Relaxed structures from a DFT study of interstitial O near the interface of Si2N2O on Si(001)

They can include metastable forms and reference structures, such as a clean host or a free molecule. Learned potentials proposed many of the starting structures, and made any amorphous part.

A periodic cell (H8N50O26Si161, charge -2), relaxed in r2SCAN:
245
Lattice="11.5491 0 0 0 11.5491 0 -0.0578 0.2343 28.0609" pbc="T T T"
N 11.329 0.25 0.174
O 7.403 6.815 0.187
N 3.498 3.326 0.391
Si 6.003 7.699 0.604
Si 9.469 3.943 0.71
Si 6.539 11.438 0.679
Si 1.384 0.322 0.904
Si 1.307 7.728 0.886
Si 9.692 0.108 0.974
Si 5.101 3.736 0.971
Si 10.426 7.795 0.988
Si 2.069 4.022 1.146
Si 1.892 9.775 2.022
Si 5.82 1.808 2.101
Si 9.563 5.882 2.085
Si 5.96 9.586 2.08
Si 9.517 2.076 2.24
Si 5.574 5.807 2.152
Si 9.734 9.678 2.244
Si 1.671 2.081 2.42
Si 1.907 5.976 2.375
Si 7.59 5.804 3.448
Si 3.904 9.738 3.368
Si 3.815 1.915 3.486
Si 7.617 1.995 3.593
Si 11.442 5.764 3.583
Si 7.761 9.619 3.564
Si 0.08 9.734 3.598
Si 11.349 2.037 3.737
Si 3.834 5.911 3.676
Si 3.815 3.88 4.869
Si 7.669 3.942 4.901
Si 7.673 7.697 4.904
Si 11.519 7.753 4.907
Si 3.848 7.879 4.905
Si 3.812 11.581 4.872
Si 7.695 11.581 4.904
Si 11.502 0.065 5.001
Si 11.466 3.943 5.046
Si 5.746 0.059 6.243
Si 5.733 3.934 6.242
Si 1.915 0.069 6.288
Si 1.916 3.886 6.273
Si 9.535 3.928 6.34
Si 9.591 7.747 6.292
Si 1.912 7.781 6.265
Si 5.756 7.801 6.287
Si 9.571 11.593 6.331
Si 5.75 2.007 7.601
Si 1.927 5.824 7.607
Si 5.727 5.841 7.629
Si 1.887 9.695 7.649
Si 1.906 1.991 7.652
Si 9.579 1.99 7.668
Si 9.582 5.838 7.686
Si 5.753 9.722 7.654
Si 9.571 9.673 7.681
Si 3.838 2.021 8.987
Si 7.648 2.004 9.007
Si 11.522 1.997 9.003
Si 0.004 5.801 8.982
Si 3.814 5.819 9.006
Si 7.642 5.834 9.022
Si 3.821 9.716 9.012
Si 7.649 9.721 9.047
Si 11.522 9.691 9.019
Si 0 7.723 10.321
Si 3.819 7.756 10.326
Si 3.83 0.127 10.361
Si 7.655 0.119 10.404
Si 11.526 0.091 10.367
Si -0.01 3.9 10.398
Si 3.811 3.906 10.41
Si 7.657 3.902 10.407
Si 7.64 7.765 10.354
Si 9.609 7.733 11.635
Si 9.608 0.107 11.728
Si 1.91 0.166 11.722
Si 5.715 7.728 11.703
Si 1.914 7.763 11.692
Si 5.722 0.13 11.768
Si 1.891 3.902 11.813
Si 5.729 3.884 11.786
Si 9.607 3.896 11.762
Si 9.623 9.658 12.949
Si 1.904 9.746 12.954
Si 5.692 9.68 12.982
Si 5.745 5.819 13.111
Si 1.921 5.877 13.113
Si 9.574 5.864 13.058
Si 9.655 1.984 13.178
Si 1.889 2.001 13.261
Si 5.718 2.014 13.25
Si 7.663 9.548 14.202
Si 3.772 9.706 14.339
Si 0 9.833 14.282
Si 11.493 5.999 14.389
Si 7.731 1.945 14.525
Si 3.852 5.809 14.507
Si 7.675 5.781 14.468
Si 3.79 1.992 14.707
Si 11.518 2.046 14.692
Si 7.657 11.374 15.59
Si 3.781 7.812 15.718
Si 7.597 7.756 15.729
Si -0.015 8.006 15.67
Si 0.005 4.198 15.849
Si 7.82 3.894 15.903
Si 3.799 11.449 15.912
Si 11.445 11.501 15.947
Si 3.81 4.012 16.082
Si 9.556 8.23 16.899
Si 5.848 10.702 16.9
Si 1.864 7.876 17.086
Si 5.653 8.184 17.064
Si 5.896 3.68 17.227
Si 9.365 11.131 17.161
Si 9.739 4.427 17.318
Si 1.808 4.65 17.326
Si 1.835 11.112 17.269
O 9.275 1.017 17.996
N 1.705 6.31 18.022
N 1.923 9.453 17.986
N 9.102 9.6 18.038
N 6.08 2.204 18.256
H 10.082 3.358 18.278
O 5.321 7.271 18.426
O 1.507 3.499 18.474
Si 9.775 6.592 18.454
N 1.935 0.657 18.618
N 6.313 4.704 18.618
Si 6.149 0.506 18.731
N 8.268 7.168 19.083
Si 1.735 2.21 19.424
Si 5.506 5.985 19.429
Si 8.847 1.468 19.486
Si 6.646 3.273 19.501
Si 8.309 8.863 19.476
N 11.035 7.054 19.615
N 4.859 11.211 19.605
Si 3.32 0.344 19.736
Si 1.131 6.562 19.682
Si 1.677 9.46 19.698
N 7.489 0.496 19.873
H 7.913 6.689 19.906
O 6.829 9.399 19.94
N 3.381 2.055 19.965
N 8.246 3.029 19.957
N 4.115 5.139 19.994
O 0.095 9.659 20.02
N 2.131 7.915 20.335
O 10.131 1.178 20.426
N 2.527 10.632 20.634
Si 4.124 3.416 20.672
Si 10.861 8.401 20.706
O 5.718 3.125 20.838
N 1.345 5.308 20.763
O 6.286 6.485 20.817
Si 5.519 10.016 20.767
N 0.811 2.491 20.922
N 9.251 8.817 20.918
Si 3 5.477 21.241
N 4.748 8.587 21.433
Si 7.477 0.362 21.597
Si 10.849 2.073 21.584
Si 8.432 3.283 21.683
O 10.047 3.503 21.763
Si 1.34 3.9 21.788
Si 3.095 8.134 21.824
N 3.057 3.884 21.871
N 6.014 11.155 21.995
H 7.698 4.465 22.103
Si 5.934 7.445 22.124
O 0.008 8.123 22.144
Si 2.43 10.775 22.321
N 8.705 11.004 22.306
N 8.036 1.791 22.485
N 3.05 6.583 22.509
Si 8.71 9.321 22.465
O 3.609 0.203 22.734
N 7.214 8.459 22.749
O 1.081 11.424 22.872
N 2.631 9.257 23.023
Si 5.129 0.338 23.249
N 10.755 1.429 23.198
Si 9.14 0.722 23.403
N 5.138 2.055 23.388
N 0.766 4.264 23.397
N 5.383 6.365 23.439
H 6.017 2.542 23.516
Si 11.11 8.072 23.712
H 6.967 8.6 23.732
O 7.93 6.029 23.842
N 9.829 9.208 23.817
Si 0.816 1.113 23.895
N 2.165 2.183 23.95
Si 3.778 5.981 23.989
N 10.489 6.526 23.957
Si 3.83 2.626 24.31
N 3.469 4.336 24.442
Si 11.241 5.088 24.369
Si 6.525 5.985 24.63
Si 1.844 3.756 24.71
Si 2.227 9.335 24.7
N 0.875 8.212 24.814
N 5.415 11.367 24.835
Si 9.152 5.999 24.88
N 8.558 11.563 24.894
N 9.822 4.368 25.01
H 1.822 10.686 24.97
O 6.516 4.477 25.244
Si 9.303 10.035 25.247
H 5.435 10.404 25.151
N 3.169 6.792 25.374
O 0.597 0.762 25.459
O 6.37 7.171 25.702
N 0.723 5.435 25.765
Si 1.474 6.951 25.821
O 3.428 9.255 25.86
N 4.112 2.081 25.963
O 8.326 9.074 26.015
Si 5.417 0.995 26.087
N 6.873 1.96 26.114
O 10.505 10.522 26.24
N 9.801 1.754 26.318
O 8.774 6.686 26.255
Si 8.264 0.98 26.356
N 1.637 3.216 26.366
Si 9.739 3.452 26.441
Si 11.001 0.512 26.543
Si 6.862 3.627 26.607
Si 3.498 7.845 26.712
Si 7.505 7.835 26.746
Si 2.951 2.428 27.171
Si 0.792 4.408 27.255
N 8.354 3.863 27.378
N 1.865 7.604 27.358
O 6.431 8.991 27.44
O 5.41 11.747 27.502
O 5.753 4.173 27.596
H 9.963 8.143 27.637
N 10.768 4.03 27.682
O 2.419 1.001 27.811
O 4.455 7.575 27.941
N 8.145 0.293 27.991

A periodic cell (H8N50O26Si161, charge -1, net moment 1 μB), relaxed in r2SCAN:
245
Lattice="11.5491 0 0 0 11.5491 0 -0.0578 0.2343 28.0609" pbc="T T T"
O 7.326 7.416 0.107
N 11.312 0.217 0.185
N 3.498 3.315 0.34
O 11.545 7.671 0.582
Si 9.468 3.934 0.72
Si 6.531 11.487 0.686
Si 1.373 0.331 0.901
Si 5.09 3.69 0.917
Si 5.883 7.632 0.882
Si 1.593 7.762 0.867
Si 9.68 0.127 1.006
Si 9.982 7.883 1.008
Si 2.084 4.009 1.141
Si 1.927 9.823 2.032
Si 5.801 1.81 2.11
Si 9.484 5.867 2.105
Si 5.952 9.652 2.112
Si 9.512 2.095 2.249
Si 5.538 5.703 2.187
Si 1.664 2.084 2.412
Si 1.95 5.965 2.362
Si 9.675 9.759 2.35
Si 3.897 9.767 3.393
Si 3.796 1.923 3.49
Si 7.564 5.799 3.487
Si 11.438 5.819 3.534
Si 7.609 2.001 3.593
Si 0.092 9.738 3.598
Si 7.724 9.661 3.64
Si 11.347 2.053 3.734
Si 3.812 5.916 3.724
Si 3.819 0.055 4.9
Si 3.817 3.872 4.895
Si 7.629 3.931 4.927
Si 7.65 7.709 4.935
Si 11.517 7.769 4.912
Si 3.854 7.9 4.926
Si 7.661 0.07 4.953
Si 11.502 0.078 4.998
Si 11.453 3.982 5.009
Si 1.907 0.082 6.297
Si 5.729 0.083 6.292
Si 9.571 0.055 6.335
Si 1.893 3.911 6.266
Si 5.715 3.931 6.285
Si 9.531 3.949 6.327
Si 1.907 7.79 6.272
Si 5.745 7.808 6.325
Si 9.588 7.756 6.296
Si 1.898 2.01 7.649
Si 5.737 2.017 7.646
Si 1.922 5.836 7.614
Si 9.578 2.007 7.661
Si 5.718 5.846 7.653
Si 9.575 5.848 7.687
Si 1.885 9.707 7.652
Si 5.746 9.732 7.678
Si 9.565 9.682 7.68
Si 3.819 2.034 9.008
Si 7.654 2.012 9.019
Si 11.517 2.009 9.004
Si -0.004 5.81 8.987
Si 3.803 5.823 9.024
Si 7.641 5.836 9.031
Si 3.812 9.722 9.027
Si 11.518 9.697 9.019
Si 7.651 9.724 9.056
Si -0.004 7.731 10.328
Si 3.814 7.761 10.34
Si 3.822 0.131 10.374
Si 7.658 0.122 10.411
Si 11.525 0.098 10.367
Si -0.013 3.909 10.405
Si 3.802 3.912 10.43
Si 7.658 3.908 10.42
Si 7.639 7.768 10.363
Si 9.607 7.732 11.642
Si 9.609 0.109 11.73
Si 1.903 0.17 11.729
Si 5.714 7.727 11.71
Si 1.908 7.764 11.7
Si 5.722 0.133 11.769
Si 1.883 3.905 11.823
Si 5.728 3.884 11.793
Si 9.607 3.897 11.767
Si 1.903 9.748 12.958
Si 5.695 9.681 12.986
Si 9.622 9.659 12.951
Si 5.745 5.817 13.118
Si 1.92 5.876 13.121
Si 9.575 5.862 13.063
Si 9.656 1.985 13.178
Si 1.885 2.002 13.266
Si 5.719 2.013 13.255
Si 7.666 9.546 14.211
Si 3.774 9.701 14.341
Si -0.002 9.826 14.283
Si 11.493 5.99 14.396
Si 7.734 1.941 14.53
Si 3.851 5.802 14.515
Si 7.678 5.779 14.474
Si 3.789 1.99 14.712
Si 11.514 2.041 14.698
Si 7.663 11.373 15.598
Si 3.783 7.807 15.721
Si 7.604 7.751 15.737
Si -0.018 7.996 15.667
Si 7.829 3.889 15.904
Si 0.006 4.185 15.854
Si 3.802 11.447 15.911
Si 11.44 11.495 15.942
Si 3.811 4.004 16.09
Si 9.566 8.221 16.91
Si 5.85 10.692 16.894
Si 1.86 7.867 17.077
Si 5.656 8.18 17.061
Si 5.905 3.664 17.22
Si 9.373 11.119 17.166
Si 9.744 4.421 17.324
Si 1.805 4.643 17.324
Si 1.83 11.108 17.251
O 9.3 1.008 18.007
N 1.691 6.304 18.028
N 1.909 9.448 17.979
N 9.113 9.591 18.059
N 6.097 2.19 18.265
H 10.08 3.355 18.292
O 5.326 7.264 18.43
O 1.502 3.51 18.499
Si 9.78 6.583 18.467
N 1.936 0.663 18.601
N 6.324 4.689 18.619
Si 6.168 0.491 18.723
N 8.272 7.155 19.099
Si 1.735 2.206 19.419
Si 5.513 5.97 19.412
Si 8.862 1.456 19.489
Si 6.655 3.262 19.502
Si 8.316 8.849 19.482
N 4.868 11.21 19.606
Si 3.326 0.341 19.701
Si 1.123 6.555 19.678
N 11.03 7.047 19.655
Si 1.664 9.454 19.68
N 7.511 0.474 19.878
H 7.926 6.673 19.923
O 6.832 9.383 19.938
N 3.382 2.046 19.962
N 8.253 3.014 19.972
N 4.117 5.126 19.982
O 0.09 9.656 20.038
N 2.119 7.909 20.333
O 10.133 1.165 20.452
N 2.528 10.631 20.598
Si 4.129 3.405 20.657
Si 10.861 8.401 20.734
Si 5.524 10.007 20.746
O 5.722 3.119 20.843
N 1.345 5.311 20.78
O 6.284 6.463 20.819
N 0.816 2.488 20.942
N 9.243 8.789 20.951
Si 3.008 5.464 21.224
N 4.747 8.581 21.427
Si 7.502 0.33 21.593
Si 10.855 2.065 21.598
Si 8.439 3.261 21.687
O 10.051 3.492 21.795
Si 1.348 3.903 21.788
Si 3.095 8.12 21.793
N 3.066 3.873 21.868
N 6.035 11.127 21.989
H 7.697 4.434 22.128
Si 5.929 7.438 22.097
O -0.008 8.203 22.203
Si 2.423 10.774 22.27
N 8.72 10.973 22.347
N 8.043 1.766 22.492
N 3.081 6.57 22.497
Si 8.7 9.288 22.492
O 3.616 11.717 22.728
N 7.188 8.458 22.751
O 1.074 11.408 22.843
N 2.598 9.25 22.962
Si 5.14 0.315 23.218
N 10.755 1.417 23.22
Si 9.139 0.714 23.416
N 5.165 2.027 23.373
H 6.041 2.529 23.424
N 0.819 4.27 23.44
N 5.414 6.353 23.44
H 6.817 8.761 23.653
Si 11.129 8.091 23.771
Si 0.806 1.062 23.9
O 7.978 6.043 23.873
N 9.749 9.132 23.931
N 2.188 2.107 23.964
Si 3.805 5.942 23.958
N 10.561 6.516 23.961
Si 3.869 2.583 24.297
N 3.501 4.291 24.433
Si 11.351 5.121 24.444
Si 6.548 5.942 24.601
Si 2.248 9.36 24.624
Si 1.891 3.665 24.671
Si 9.237 5.95 24.839
N 5.425 11.353 24.813
N 0.928 8.227 24.863
H 1.86 10.702 24.947
N 8.523 11.575 24.911
N 9.909 4.364 25.03
H 5.252 10.402 25.113
O 6.549 4.44 25.208
Si 9.18 10.031 25.29
N 3.272 6.774 25.362
O 0.544 0.663 25.454
O 3.557 9.286 25.654
O 6.445 7.073 25.773
N 0.716 5.553 25.888
Si 1.589 6.989 25.882
N 4.114 2.052 25.965
Si 5.413 0.96 26.076
N 6.853 1.948 26.149
O 8 9.186 26.052
O 8.937 6.701 26.249
N 9.794 1.741 26.337
N 1.61 3.229 26.334
O 10.37 10.472 26.319
Si 8.254 0.985 26.379
Si 9.771 3.438 26.455
Si 10.96 0.457 26.562
Si 6.869 3.615 26.595
Si 7.698 7.697 26.613
Si 3.674 7.941 26.576
Si 2.926 2.418 27.139
N 8.364 3.889 27.349
Si 0.798 4.427 27.269
N 2.166 7.671 27.365
O 5.441 11.647 27.465
O 5.776 4.233 27.574
N 10.779 4.013 27.708
O 4.803 8.102 27.682
O 2.385 1 27.778
H 9.384 8.474 27.762
N 8.133 0.288 28.009

A periodic cell (H8N50O26Si161, charge -2), relaxed in r2SCAN:
245
Lattice="11.5491 0 0 0 11.5491 0 -0.0578 0.2343 28.0609" pbc="T T T"
O 7.323 7.418 0.103
N 11.311 0.225 0.18
N 3.494 3.32 0.327
O 11.542 7.679 0.551
Si 9.467 3.939 0.722
Si 6.534 11.493 0.691
Si 1.373 0.334 0.9
Si 5.085 3.689 0.918
Si 5.881 7.634 0.886
Si 1.587 7.766 0.864
Si 9.68 0.133 1.007
Si 9.985 7.888 1.006
Si 2.085 4.011 1.141
Si 1.925 9.827 2.028
Si 5.797 1.812 2.107
Si 9.486 5.872 2.102
Si 5.947 9.658 2.107
Si 9.511 2.102 2.246
Si 5.541 5.702 2.183
Si 9.676 9.764 2.347
Si 1.667 2.087 2.41
Si 1.946 5.97 2.357
Si 3.896 9.773 3.385
Si 3.795 1.933 3.488
Si 7.563 5.804 3.48
Si 11.437 5.825 3.53
Si 7.606 2.007 3.587
Si 0.091 9.742 3.595
Si 7.722 9.666 3.633
Si 11.348 2.055 3.728
Si 3.812 5.921 3.717
Si 3.819 0.06 4.897
Si 7.661 0.075 4.948
Si 3.814 3.88 4.896
Si 7.628 3.938 4.924
Si 7.649 7.714 4.933
Si 11.517 7.774 4.912
Si 3.855 7.906 4.923
Si 11.503 0.083 4.997
Si 11.454 3.986 5.005
Si 1.908 0.087 6.297
Si 5.729 0.087 6.289
Si 9.571 0.06 6.332
Si 1.891 3.918 6.268
Si 5.715 3.938 6.284
Si 9.532 3.953 6.324
Si 1.908 7.795 6.271
Si 5.745 7.812 6.323
Si 9.586 7.763 6.294
Si 1.898 2.015 7.647
Si 5.739 2.02 7.641
Si 1.919 5.844 7.613
Si 5.72 5.852 7.649
Si 1.888 9.712 7.647
Si 9.58 2.012 7.658
Si 9.575 5.854 7.68
Si 5.745 9.736 7.673
Si 9.566 9.687 7.673
Si 3.821 2.037 9.005
Si 7.655 2.017 9.017
Si 11.518 2.015 9.004
Si -0.007 5.819 8.986
Si 3.803 5.827 9.021
Si 7.641 5.84 9.026
Si 3.813 9.726 9.024
Si 11.519 9.703 9.015
Si 7.652 9.727 9.05
Si -0.004 7.74 10.329
Si 3.816 7.766 10.338
Si -0.022 0.102 10.367
Si 3.823 0.134 10.372
Si 7.659 0.124 10.407
Si -0.012 3.917 10.404
Si 3.803 3.916 10.428
Si 7.659 3.913 10.419
Si 7.641 7.771 10.361
Si 9.608 7.738 11.642
Si 9.61 0.114 11.725
Si 1.906 0.176 11.726
Si 5.716 7.73 11.707
Si 1.909 7.769 11.698
Si 5.725 0.137 11.763
Si 1.885 3.909 11.817
Si 5.729 3.888 11.787
Si 9.608 3.901 11.763
Si 9.621 9.665 12.95
Si 5.697 9.684 12.982
Si 1.905 9.754 12.955
Si 5.747 5.82 13.114
Si 1.924 5.879 13.116
Si 9.578 5.866 13.061
Si 5.72 2.016 13.248
Si 9.658 1.99 13.173
Si 1.887 2.008 13.263
Si 7.666 9.552 14.213
Si 3.777 9.706 14.341
Si -0.001 9.83 14.281
Si 11.499 5.991 14.395
Si 7.735 1.946 14.528
Si 3.854 5.807 14.515
Si 7.68 5.783 14.473
Si 3.792 1.996 14.712
Si 11.515 2.045 14.698
Si 7.663 11.381 15.597
Si 3.787 7.812 15.72
Si 7.605 7.755 15.735
Si -0.015 7.998 15.663
Si 7.832 3.893 15.902
Si 0.011 4.185 15.852
Si 3.804 11.455 15.909
Si 11.442 11.498 15.94
Si 3.814 4.009 16.087
Si 9.569 8.225 16.905
Si 5.851 10.694 16.89
Si 1.862 7.871 17.071
Si 5.659 8.188 17.058
Si 5.907 3.666 17.212
Si 1.832 11.113 17.245
Si 9.375 11.123 17.161
Si 9.747 4.428 17.317
Si 1.81 4.649 17.317
O 9.302 1.011 18.007
N 1.693 6.309 18.029
N 1.912 9.453 17.978
N 9.113 9.596 18.059
N 6.098 2.192 18.266
H 10.079 3.367 18.294
O 5.328 7.269 18.431
O 1.509 3.519 18.5
Si 9.782 6.589 18.463
N 1.937 0.667 18.601
N 6.325 4.692 18.618
Si 6.168 0.494 18.718
N 8.274 7.16 19.101
Si 1.738 2.211 19.414
Si 5.516 5.974 19.407
Si 8.861 1.459 19.486
Si 6.655 3.266 19.499
Si 8.318 8.854 19.479
N 4.869 11.215 19.607
Si 3.326 0.345 19.698
Si 1.124 6.56 19.674
N 11.031 7.053 19.656
Si 1.667 9.458 19.677
N 7.511 0.477 19.877
H 7.931 6.678 19.925
O 6.835 9.387 19.945
N 3.383 2.05 19.963
N 8.252 3.016 19.971
N 4.119 5.131 19.981
O 0.092 9.662 20.04
N 2.12 7.914 20.333
O 10.132 1.17 20.452
N 2.53 10.634 20.597
Si 4.13 3.411 20.654
Si 10.864 8.406 20.733
Si 5.524 10.012 20.744
O 5.723 3.124 20.842
N 1.345 5.317 20.779
O 6.283 6.466 20.819
N 0.816 2.493 20.939
N 9.245 8.795 20.95
Si 3.008 5.469 21.221
N 4.749 8.586 21.427
Si 7.502 0.334 21.591
Si 10.856 2.071 21.594
Si 8.438 3.264 21.684
O 10.05 3.497 21.793
Si 1.348 3.908 21.785
Si 3.096 8.125 21.792
N 3.066 3.878 21.865
N 6.036 11.131 21.989
H 7.697 4.437 22.127
Si 5.93 7.443 22.095
O -0.006 8.211 22.203
Si 2.424 10.777 22.268
N 8.721 10.978 22.344
N 8.042 1.771 22.491
N 3.083 6.574 22.495
Si 8.701 9.293 22.489
O 3.616 11.721 22.728
N 7.192 8.458 22.752
O 1.074 11.411 22.841
N 2.599 9.254 22.962
Si 5.14 0.32 23.218
N 10.756 1.422 23.216
Si 9.139 0.719 23.414
N 5.163 2.032 23.37
H 6.039 2.533 23.427
N 0.819 4.275 23.435
N 5.415 6.357 23.438
H 6.832 8.744 23.664
Si 11.13 8.097 23.77
Si 0.805 1.067 23.897
O 7.979 6.044 23.87
N 9.75 9.137 23.93
N 2.187 2.113 23.959
Si 3.806 5.947 23.956
N 10.562 6.521 23.957
Si 3.867 2.587 24.296
N 3.499 4.296 24.431
Si 11.353 5.127 24.44
Si 6.549 5.945 24.599
Si 2.249 9.363 24.624
Si 1.889 3.671 24.67
Si 9.239 5.954 24.836
N 5.426 11.358 24.812
N 0.929 8.232 24.862
H 1.862 10.707 24.944
N 8.522 11.579 24.907
N 9.91 4.369 25.025
H 5.266 10.406 25.111
O 6.546 4.445 25.205
Si 9.18 10.037 25.288
O 0.543 0.664 25.449
N 3.274 6.781 25.357
O 3.558 9.29 25.653
O 6.451 7.079 25.767
N 0.72 5.555 25.882
Si 1.591 6.992 25.881
N 4.112 2.054 25.96
O 7.998 9.191 26.046
Si 5.414 0.966 26.077
N 6.854 1.954 26.141
O 8.941 6.709 26.244
N 9.795 1.748 26.326
N 1.604 3.23 26.328
O 10.371 10.478 26.314
Si 8.254 0.991 26.377
Si 9.77 3.445 26.452
Si 10.96 0.464 26.56
Si 6.868 3.62 26.594
Si 7.701 7.703 26.614
Si 3.675 7.945 26.576
Si 2.922 2.42 27.135
N 8.364 3.895 27.342
Si 0.798 4.43 27.269
N 2.169 7.673 27.362
O 5.446 11.653 27.463
O 5.771 4.23 27.571
N 10.777 4.02 27.702
O 4.809 8.102 27.675
O 2.38 1.002 27.77
H 9.372 8.479 27.766
N 8.136 0.294 28.002

A periodic cell (H8N50O26Si161), relaxed in r2SCAN:
245
Lattice="11.5491 0 0 0 11.5491 0 -0.0578 0.2343 28.0609" pbc="T T T"
O 7.325 7.421 0.11
N 11.308 0.216 0.189
N 3.496 3.318 0.351
O 11.544 7.669 0.615
Si 9.465 3.935 0.717
Si 6.525 11.487 0.68
Si 1.369 0.335 0.9
Si 5.09 3.696 0.915
Si 5.881 7.634 0.878
Si 1.595 7.764 0.868
Si 9.677 0.127 1.005
Si 9.975 7.884 1.01
Si 2.079 4.014 1.14
Si 1.924 9.825 2.035
Si 5.801 1.814 2.111
Si 9.478 5.868 2.108
Si 5.952 9.653 2.115
Si 5.532 5.709 2.192
Si 9.509 2.095 2.25
Si 1.658 2.088 2.414
Si 1.951 5.967 2.366
Si 9.669 9.762 2.352
Si 3.893 9.767 3.4
Si 3.793 1.92 3.49
Si 7.56 5.799 3.495
Si 11.436 5.82 3.537
Si 7.607 2.001 3.598
Si 0.088 9.738 3.599
Si 7.721 9.662 3.647
Si 11.343 2.056 3.739
Si 3.809 5.915 3.729
Si 3.815 0.056 4.901
Si 3.816 3.87 4.893
Si 7.626 3.93 4.93
Si 7.647 7.71 4.936
Si 11.513 7.77 4.91
Si 3.849 7.899 4.928
Si 7.657 0.071 4.957
Si 11.497 0.077 4.997
Si 11.449 3.985 5.011
Si 1.901 0.081 6.296
Si 5.724 0.085 6.294
Si 9.568 0.055 6.336
Si 1.892 3.909 6.263
Si 5.712 3.93 6.286
Si 9.527 3.95 6.329
Si 1.901 7.791 6.274
Si 5.742 7.809 6.325
Si 9.585 7.754 6.298
Si 1.894 2.01 7.649
Si 1.921 5.833 7.615
Si 5.732 2.018 7.65
Si 9.572 2.008 7.663
Si 5.713 5.846 7.656
Si 9.571 5.847 7.693
Si 1.878 9.706 7.657
Si 5.741 9.734 7.681
Si 9.56 9.683 7.686
Si 3.812 2.036 9.01
Si 7.649 2.013 9.021
Si 11.512 2.008 9.003
Si -0.005 5.807 8.986
Si 3.8 5.823 9.025
Si 7.636 5.838 9.034
Si 3.806 9.723 9.029
Si 11.513 9.696 9.024
Si 7.645 9.727 9.061
Si -0.008 7.728 10.326
Si 3.809 7.762 10.34
Si 3.816 0.134 10.374
Si 7.652 0.125 10.414
Si 11.518 0.099 10.367
Si -0.018 3.906 10.404
Si 3.797 3.914 10.432
Si 7.652 3.907 10.42
Si 7.633 7.769 10.364
Si 9.603 7.732 11.641
Si 9.605 0.11 11.734
Si 1.897 0.169 11.731
Si 5.709 7.73 11.713
Si 1.903 7.764 11.702
Si 5.715 0.135 11.774
Si 1.878 3.906 11.827
Si 5.723 3.886 11.797
Si 9.602 3.899 11.77
Si 1.896 9.747 12.96
Si 5.689 9.682 12.989
Si 9.618 9.659 12.951
Si 5.74 5.82 13.121
Si 1.912 5.878 13.124
Si 9.568 5.864 13.064
Si 9.65 1.985 13.182
Si 1.879 2.001 13.269
Si 5.713 2.015 13.26
Si 7.662 9.547 14.209
Si 3.767 9.703 14.341
Si -0.008 9.829 14.284
Si 11.484 5.995 14.396
Si 7.729 1.941 14.531
Si 3.845 5.804 14.515
Si 7.671 5.78 14.475
Si 3.783 1.99 14.713
Si 11.508 2.044 14.697
Si 7.659 11.371 15.598
Si 3.776 7.809 15.721
Si 7.6 7.753 15.738
Si -0.023 8.001 15.67
Si 7.822 3.891 15.906
Si -0.003 4.192 15.854
Si 3.795 11.447 15.913
Si 11.434 11.498 15.943
Si 3.805 4.005 16.092
Si 9.56 8.223 16.914
Si 5.845 10.695 16.898
Si 1.853 7.87 17.081
Si 5.651 8.181 17.062
Si 5.899 3.669 17.226
Si 9.368 11.122 17.171
Si 9.737 4.421 17.328
Si 1.797 4.645 17.329
Si 1.823 11.111 17.256
O 9.294 1.012 18.006
N 1.685 6.307 18.027
N 1.902 9.45 17.978
N 9.108 9.593 18.058
N 6.093 2.195 18.264
H 10.079 3.35 18.287
O 5.32 7.267 18.428
O 1.49 3.509 18.495
Si 9.775 6.584 18.471
N 1.93 0.666 18.6
N 6.32 4.695 18.619
Si 6.163 0.497 18.727
N 8.266 7.158 19.096
Si 1.728 2.208 19.422
Si 5.507 5.975 19.415
Si 8.858 1.46 19.491
Si 6.652 3.267 19.505
Si 8.31 8.852 19.485
N 4.863 11.214 19.604
Si 3.321 0.345 19.702
Si 1.118 6.558 19.682
N 11.024 7.049 19.654
Si 1.658 9.457 19.682
N 7.506 0.478 19.877
H 7.917 6.676 19.919
O 6.825 9.388 19.932
N 3.376 2.051 19.959
N 8.25 3.019 19.971
N 4.112 5.129 19.982
O 0.082 9.657 20.035
N 2.113 7.912 20.332
O 10.13 1.168 20.451
N 2.522 10.635 20.597
Si 4.124 3.408 20.658
Si 10.855 8.404 20.735
Si 5.519 10.01 20.746
O 5.717 3.121 20.842
N 1.34 5.312 20.78
O 6.28 6.468 20.819
N 0.812 2.49 20.944
N 9.236 8.79 20.952
Si 3.003 5.467 21.226
N 4.742 8.583 21.425
Si 7.498 0.334 21.595
Si 10.851 2.067 21.599
Si 8.436 3.266 21.689
O 10.048 3.495 21.796
Si 1.343 3.905 21.79
Si 3.09 8.124 21.794
N 3.061 3.876 21.869
N 6.031 11.131 21.987
H 7.693 4.438 22.129
Si 5.924 7.442 22.099
O -0.013 8.207 22.203
Si 2.419 10.778 22.27
N 8.715 10.976 22.348
N 8.039 1.77 22.491
N 3.076 6.573 22.498
Si 8.694 9.291 22.494
O 3.611 11.725 22.723
N 7.18 8.465 22.751
O 1.069 11.41 22.845
N 2.595 9.255 22.963
Si 5.135 0.319 23.217
N 10.751 1.421 23.222
Si 9.136 0.717 23.416
N 5.163 2.03 23.376
H 6.039 2.534 23.423
N 0.815 4.273 23.442
N 5.408 6.357 23.442
H 6.8 8.785 23.644
Si 11.125 8.095 23.772
Si 0.802 1.065 23.902
O 7.973 6.051 23.876
N 9.744 9.134 23.933
N 2.185 2.11 23.968
Si 3.8 5.946 23.959
N 10.557 6.519 23.963
Si 3.866 2.588 24.298
N 3.497 4.295 24.435
Si 11.346 5.124 24.444
Si 6.543 5.946 24.602
Si 2.245 9.366 24.624
Si 1.888 3.668 24.672
Si 9.233 5.954 24.84
N 5.417 11.355 24.813
N 0.924 8.233 24.864
H 1.862 10.71 24.948
N 8.519 11.578 24.914
N 9.904 4.367 25.034
H 5.244 10.404 25.112
O 6.548 4.444 25.21
Si 9.176 10.034 25.291
N 3.266 6.777 25.365
O 0.541 0.667 25.458
O 3.553 9.289 25.658
O 6.437 7.075 25.778
N 0.709 5.558 25.891
Si 1.583 6.994 25.881
N 4.112 2.058 25.968
Si 5.408 0.963 26.075
O 7.996 9.191 26.059
N 6.848 1.95 26.155
N 9.79 1.743 26.346
N 1.61 3.236 26.338
O 8.932 6.704 26.252
O 10.364 10.475 26.325
Si 8.249 0.987 26.379
Si 9.767 3.441 26.456
Si 10.957 0.458 26.562
Si 6.865 3.619 26.595
Si 7.692 7.7 26.611
Si 3.668 7.944 26.575
Si 2.924 2.423 27.14
Si 0.794 4.433 27.267
N 8.361 3.889 27.354
N 2.159 7.675 27.366
O 5.433 11.647 27.465
O 5.777 4.243 27.577
N 10.777 4.015 27.713
O 4.793 8.101 27.69
O 2.385 1.006 27.786
H 9.391 8.473 27.76
N 8.126 0.29 28.015
